DFT results

formula  symmetry  system  theory  result  observed
BaZnBe₂O₄  P6̄2c, no. 190  -  r2SCAN  calculated electronic band gap 3.27 eV  -
barium tantalum oxynitride (BaTaO₂N)  P4/mmm, no. 123  (211) surface  r2SCAN  surface energy γ 1.17 J/m²  -
(101̄0) D024 HfPd₃ surface  P6₃/mmc, no. 194  -  r2SCAN  surface energy γ 1.99 J/m²  -
Ta8Os  R-3  -  r2SCAN  total magnetic moment per atom 0.00 μ_B/atom  -
BaIn2Te4  I422  (310) surface  r²SCAN+rVV10  surface energy γ 0.45 J/m²  -
Cs₆OBr₄  R3̄c, no. 167  -  r2SCAN  density 3.93 g/cm³; energy relative to competing phases -6 meV/atom; cohesive energy per atom 2.92 eV atom⁻¹  -
Rb₂Zn₃S₄  Ibam, no. 72  -  HSE06  calculated Eg^dir 3.92 eV; bandgap calculated with spin–orbit coupling (SOC) 3.90 eV  -
La₃MgBi₅  P6₃/mcm, no. 193  -  r2SCAN  mean atomic volume 30.8 Å^3/atom  -
CsSnSe₃  P1̄, no. 2  -  G0W0@r²SCAN (with r²SCAN's spin-orbit coupling added)  calculated smallest direct gap from G0W0 with spin-orbit coupling 2.33 eV; calculated energy difference between the lowest direct and fundamental quasiparticle gaps (G₀W₀ including spin–orbit coupling) 0.10 eV  -
Mn3Zn11  Immm  -  r2SCAN  shear modulus μ 52 GPa; modulus of elasticity in tension 131 GPa  -
PdAu₂Ga₃  P2₁/m, no. 11  -  r2SCAN  average energy of a set of vacancies 0.40 eV  -
Ni3RhSi4  P21/m  -  r2SCAN  density 6.52 g/cm³; energy relative to competing phases 3 meV/atom; cohesive energy per atom 5.32 eV atom⁻¹; total density of states (TDOS) at EF 0.25 per eV per atom  -
BaMg₂O₃  Immm, no. 71  -  DD-r²SCANH with spin-orbit coupling  DD-r²SCANH Eg(min. direct) − Eg(fundamental) 0.28 eV  -
ZrAl2Si  I-4m2  (110) surface  r2SCAN  surface energy γ 1.47 J/m²  -
(011̄1) TiNbAlC surface  P3̄m1, no. 164  -  r2SCAN  surface energy γ 2.35 J/m²  -
BaBiO₂(NO₃)  Cm, no. 8  -  r2SCAN  formation energy per atom -1.49 eV atom⁻¹  -
FeRhAl2  P4/mmm  -  r2SCAN  mean atomic volume 12.9 Å^3/atom  -
Ba₇W₁₆SbO₄₈  P1, no. 1  -  r²SCAN+U  shear modulus μ 29 GPa; modulus of elasticity in tension 78 GPa  -
AgCd₂AlS₄  I4̄2m, no. 121  -  r²SCAN+rVV10  incompressibility 67 GPa  -
ordered Sr₀.₅Ca₀.₅HfO₃  Imm2, no. 44  -  DD-RSH-CAM with spin-orbit coupling  calculated electronic band gap 7.08 eV  -
AgCuInGaTe₄  I4̄, no. 82  -  HSE06  calculated Eg^dir 1.09 eV; bandgap calculated with spin–orbit coupling (SOC) 0.86 eV; density 5.86 g/cm³; energy relative to competing phases 6 meV/atom  -
(013̄) LaTi₇Ta₈C₁₆ surface  P1̄, no. 2  -  r2SCAN  surface energy γ 1.30 J/m²  -
orthorhombic perovskite sodium antimonate  -  -  r2SCAN  density 5.67 g/cm³; energy relative to competing phases 49 meV/atom; cohesive energy per atom 4.17 eV atom⁻¹  NaSbO3 (brizziite, R-3): density 4.95 g/cm³ (calculated from X-ray cell)
Ca2Co3O8  C2/m  (22-1) surface  r2SCAN  surface energy γ 1.07 J/m²  -